Q: What does r2SCAN with HSE06's shift give for non-crystalline 39.9In$_{2}$O$_{3}$-36.4SnO$_{2}$-23.8WO$_{3}$ (mol%) (remark: a learned potential made the glass)?
A: The calculated Tauc gap is 3.13 eV and the n at 633 nm is 2.097.

Q: What does r2SCAN+rVV10 give for non-crystalline Si$_{0.87}$Ca$_{0.13}$O$_{0.478}$N$_{0.928}$ (remark: a learned potential made the glass)?
A: The density (d) is 2.815 g/cc, the E is 163 GPa, the mean cationic coordination number ⟨CN⟩ is 4.28, the avg. bond length is 1.857 angstrom and the formation energy relative to the pure elements is -1.71 eV/atom.

Task: estimate the r2SCAN with HSE06's shift result for non-crystalline 83HfO$_{2}$-9SrO-8SiO$_{2}$ (mol%) (remark: a learned potential made the glass).
Answer: calculated Tauc gap 5.67 eV and n at 633 nm 2.010

Q: What does r²SCAN give for non-crystalline 47.1Ta$_{2}$O$_{5}$-52.9TiO$_{2}$ (mol%) (remark: a learned potential made the glass)?
A: The ε$_{s}$ is 22.8.

Task: estimate the r²SCAN result for non-crystalline 55.6SnO$_{2}$-26.7ZnO-7Al$_{2}$O$_{3}$-10.7WO$_{3}$ (mol%) (remark: a learned potential made the glass).
Answer: ε$_{s}$ 13.6

Task: estimate the r2SCAN with HSE06's shift result for non-crystalline Ge$_{33}$As$_{28}$Se$_{23}$S$_{16}$ (remark: a learned potential made the glass; this method failed a lab check: Tauc gap, between like materials).
Answer: calculated Tauc gap 1.19 eV

Task: estimate the r2SCAN+rVV10 result for amorphous Si72Al28 oxynitride with 24% N (remark: a learned potential made the glass).
Answer: density (d) 2.642 g/cc, E 118 GPa, mean cationic coordination number ⟨CN⟩ 4.09, avg. bond length 1.704 angstrom and formation energy relative to the pure elements -2.48 eV/atom

Task: estimate the r2SCAN with HSE06's shift result for amorphous Si62Mg17Y11B10 oxynitride with 20% N (remark: a learned potential made the glass).
Answer: calculated Tauc gap 5.17 eV and n at 633 nm 1.686

Task: estimate the r²SCAN result for non-crystalline Hf$_{0.72}$Si$_{0.28}$O$_{1.714}$N$_{0.19}$ (remark: a learned potential made the glass).
Answer: ε$_{s}$ 14.7

Q: What does r2SCAN+rVV10 give for amorphous Si61Ca34Al5 oxynitride with 31% N (remark: a learned potential made the glass)?
A: The density (d) is 2.832 g/cc, the E is 98.4 GPa, the mean cationic coordination number ⟨CN⟩ is 4.72, the avg. bond length is 2.016 angstrom and the formation energy relative to the pure elements is -2.53 eV/atom.

Q: What does a learned potential give for amorphous Si80Al15Ti5 oxynitride with 31% N?
A: The mass per unit volume is 2.636 g/cc, the atomic density is 77.62 atoms/nm³ and the mean cationic coordination number is 4.054.

Task: estimate the r²SCAN result for non-crystalline Si$_{0.79}$Sr$_{0.14}$Ba$_{0.07}$O$_{0.297}$N$_{0.995}$ (remark: a learned potential made the glass).
Answer: ε$_{s}$ 9.94

Q: What does r²SCAN give for amorphous Al72Sc28 oxide (remark: a learned potential made the glass)?
A: The ε$_{s}$ is 11.5.

Q: What does a learned potential give for amorphous Si72Sc28 oxynitride with 9% N?
A: The mass per unit volume is 2.652 g/cc, the atomic density is 72.83 atoms/nm³ and the mean cationic coordination number is 4.392.

Task: estimate the r2SCAN+rVV10 result for amorphous B45Si30Zr25 oxide (remark: a learned potential made the glass).
Answer: density (d) 2.952 g/cc, E 59.0 GPa, mean cationic coordination number ⟨CN⟩ 4.07, avg. bond length 1.713 angstrom and formation energy relative to the pure elements -2.93 eV/atom

Q: What does r²SCAN give for non-crystalline 39.8TiO$_{2}$-17Nb$_{2}$O$_{5}$-24.6BaO-18.7ZrO$_{2}$ (mol%) (remark: a learned potential made the glass)?
A: The ε$_{s}$ is 21.6.